{"formula": "Mg5Au3", "sg": "P63/mcm", "case": "Li substituting for Mg (8-fold site), 1 in 20", "xc": "PBEsol", "remark": "doubtful", "N(E) within ~0.4 eV of EF [states/eV per atom]": 0.313}
{"formula": "orthorhombic ordered Sn0.25Ge0.625Si0.125", "sg": "Pmm2", "case": "neutral silicon on the germanium site (site 3 of 5), 32-atom simulation cell, with respect to the elemental phases", "xc": "LAK", "remark": "doubtful: it includes the strain energy of another functional's geometry", "formation enthalpy [eV]": 0.09}
{"formula": "Sn3PbF12", "sg": "P4/mmm", "xc": "PET-MAD-S 1.6 (machine-learned potential)", "atomic volume [Å^3/atom]": 21.8}
{"formula": "tetragonal Ta4Ru2NiPdSn4", "sg": "I-4", "xc": "r2SCAN", "direction-averaged hole mass mh (harmonic mean) [mₑ]": 0.549, "GH [GPa]": 75.26, "modulus of elasticity (Hill average) [GPa]": 197.0, "energy relative to the composition-weighted average of Ta2RuNiSn2 and Ta2RuPdSn2 in their I-42d forms [meV atom⁻¹]": 2.756, "Poisson's ratio (Hill)": 0.308, "longitudinal sound speed in the polycrystalline material [km s⁻¹]": 4.906}
{"formula": "WMoS3Se", "sg": "Pm", "xc": "r2SCAN+rVV10", "remark": "doubtful", "conduction-band effective mass [mₑ]": 0.61}
{"formula": "orthorhombic CaPtAs", "sg": "Pmc21", "case": "(110) facet, t_film = 3.9 Å", "xc": "r2SCAN", "average nearest-neighbor distance [Å]": 2.559, "height difference between the highest and lowest nuclei in the film [Å]": 3.621, "shortest interatomic contact [Å]": 2.415}
{"formula": "hexagonal ordered Zr0.5Ti0.5B2", "sg": "P6/mmm", "case": "(11-20) facet, t_film = 4.6 Å", "xc": "r2SCAN+D3(BJ)", "remark": "doubtful", "N(E) within ~0.2 eV of EF [states/eV per atom]": 0.373}
{"formula": "orthorhombic Li5NBr2", "sg": "Immm", "case": "selenium substituting for bromine, on 1 of 8 sublattice sites", "xc": "LDA", "calculated largest energy gap near the Fermi level [eV]": 2.190, "calculated E_gap (HOMO-LUMO) [eV]": 0.000}
{"formula": "triclinic PbFe2P4O14", "sg": "P-1", "case": "sulfur substituting for oxygen (site 1 of 7), on 1 of 28 sublattice sites", "xc": "r2SCAN", "remark": "not the ground state", "total spin moment per cell [Bohr magnetons]": 20, "highest spin magnetic moment among all atomic sites [Bohr magnetons]": 4.120}
{"formula": "SnC", "sg": "R-3m", "xc": "PBEsol", "N(E) within ~0.2 eV of EF [states/eV per atom]": 0.146}
{"formula": "tetragonal Hf4Ru3Ir", "sg": "I4/mmm", "case": "(100) facet, t_film = 4.6 Å", "xc": "r2SCAN", "WF [eV]": 4.10}
{"formula": "monoclinic ZrTiN", "sg": "C2/m", "case": "neutral nitrogen vacancy, 36 atoms per supercell", "xc": "r2SCAN", "N(E) within ~0.4 eV of EF [states/eV per atom]": 0.694}
{"formula": "tetragonal Ti5Co4Cu", "sg": "P4/mmm", "xc": "PET-OMat-S (machine-learned potential)", "atomic volume [Å^3/atom]": 13.5}
{"formula": "cubic RuCuAl2", "sg": "Fm-3m", "case": "(110) facet, t_film = 6.3 Å", "xc": "r2SCAN", "average nearest-neighbor distance [Å]": 2.531, "height difference between the highest and lowest nuclei in the film [Å]": 4.314, "shortest interatomic contact [Å]": 2.494}
{"formula": "V7Ru", "sg": "Im-3m", "case": "Mn substituting for V (next to 8 V), 1 in 28", "xc": "MACE-MPA-0 (machine-learned potential)", "substitution energy [eV]": -0.28}
{"formula": "W2Mo4C5Si", "sg": "P3m1", "xc": "r2SCAN+SOC", "N(E) within ~0.4 eV of EF [states/eV per atom]": 0.323}
{"formula": "LuSn2", "sg": "Cmcm", "case": "(001) surface, 8.5 Å film", "xc": "HSE12", "N(E) within ~0.2 eV of EF [states/eV per atom]": 0.426}
{"formula": "delta′-NbN", "sg": "P63/mmc", "case": "W substituting for Nb, 1 in 18", "xc": "BLYP", "remark": "doubtful: it includes the strain energy of another functional's geometry", "substitution energy [eV]": 2.05}
{"formula": "NbNi4Al", "sg": "F-43m", "xc": "HSE06", "calculated band gap [eV]": 0.00}
{"formula": "HfZrSeTe3", "sg": "Cm", "xc": "rVV10", "N(E) within ~0.4 eV of EF [states/eV per atom]": 0.273}
{"formula": "tetragonal ScRuIn", "sg": "I4mm", "case": "(110) facet, t_film = 11.8 Å", "xc": "r2SCAN", "γ_surf [J m⁻²]": 1.55}
{"formula": "orthorhombic Ir3NiSi2", "sg": "Pmc21", "case": "aluminum substituting for silicon (next to 9 Ir and 1 Ni), on 1 of 8 sublattice sites", "xc": "HSE06", "N(E) within ~0.4 eV of EF [states/eV per atom]": 0.392}
{"formula": "monoclinic ordered PbS0.6Se0.4", "sg": "C2/m", "xc": "PBEsol", "calculated E_gap (HOMO-LUMO) [eV]": 0.182}
{"formula": "MgSc2SnO6", "sg": "R3", "case": "Ag substituting for Mg, 1 in 4", "xc": "r2SCAN+D3(BJ)", "total spin moment per cell [Bohr magnetons]": 1, "highest spin magnetic moment among all atomic sites [Bohr magnetons]": 0.445}
{"formula": "L21 HfCu2Al", "case": "neutral copper on the aluminum site, 32 atoms per supercell", "xc": "r2SCAN+SOC", "N(E) within ~0.4 eV of EF [states/eV per atom]": 0.256}
{"formula": "L12 ScAl3", "sg": "Pm-3m", "case": "neutral Sc-on-Al antisite, 32-atom cell, Sc-rich", "xc": "PET-OMat-S (machine-learned potential)", "formation enthalpy [eV]": 0.03}
{"formula": "cubic ZrCo4Pd", "sg": "F-43m", "xc": "HSE06", "N(E) within ~0.4 eV of EF [states/eV per atom]": 0.454, "spin polarization near EF [%]": -14.27, "highest spin magnetic moment among all atomic sites [Bohr magnetons]": 1.995}
{"formula": "rhombohedral Y3In3ZrTe8", "sg": "R-3m", "xc": "HISS", "calculated largest energy gap near the Fermi level [eV]": 0.268, "calculated E_gap (HOMO-LUMO) [eV]": 0.268}
{"formula": "TiNb2Si6", "sg": "C222", "xc": "SG4", "N(E) within ~0.4 eV of EF [states/eV per atom]": 0.287}
{"formula": "tetragonal Rh2AgSe4", "sg": "I41/amd", "case": "iodine substituting for selenium, on 1 of 16 sublattice sites", "xc": "PBEsol", "substitution energy [eV]": 0.16}
{"formula": "monoclinic In2Al2PSb3", "sg": "Cm", "case": "(010) facet, t_film = 4.4 Å", "xc": "HSE06", "calculated band gap [eV]": 2.09}
{"formula": "CaI2", "sg": "R-3m", "case": "neutral Ca vacancy, 36-atom cell", "xc": "PBEsol+D3", "remark": "doubtful: the moment doesn't fit the electron count, so bands are partly filled on this k-mesh", "calculated largest energy gap near the Fermi level [eV]": 3.370, "calculated E_gap (HOMO-LUMO) [eV]": 0.000, "experimental value": "undoped CaI2 (P-3m1): band gap 6.0 eV"}